First-principles data

SnRb2H5F (space group No. 107)
functional: PBEsol
formation energy: -0.52 eV per atom

tantalum niobium silicide (TaNb2Si2) (space group No. 127)
functional: TPSS
remark: doubtful: it includes the strain energy of another functional's geometry
formation energy: -0.69 eV per atom

V2CoBaAgNaO8 (space group No. 156)
functional: r2SCAN
formation energy: -2.29 eV per atom

La2Pd4GaAl3 intermetallic (space group No. 115)
functional: mBEEF
formation energy: -0.99 eV per atom

SrLa2HfO6 (space group R-3)
functional: LAK
formation energy: -3.70 eV per atom

niobium zirconium tungsten carbide (NbZrW2C4) (space group No. 74), Imma ordering, 46% unlike pairs
functional: PBEsol
formation energy: -0.37 eV per atom

ZnPd2In intermetallic (space group No. 225)
functional: SevenNet-l3i5 (machine-learned potential)
formation energy: -0.52 eV per atom

Zn3HgSe4 (space group Cm)
functional: vdW-DF
remark: doubtful: it includes the strain energy of another functional's geometry
formation energy: -0.62 eV per atom

HfPdCoGa intermetallic (space group No. 216)
functional: rMS-RPBEl
formation energy: -0.64 eV per atom

Zr2PdCu intermetallic (space group No. 123)
functional: PBEsol
formation energy: -0.37 eV per atom

ordered Mg0.5Hg0.5Se (space group No. 187)
functional: PBEsol
formation energy: -0.61 eV per atom

Pt7Ag intermetallic (space group No. 225)
functional: PET-OMat-S (machine-learned potential)
formation energy: -0.01 eV per atom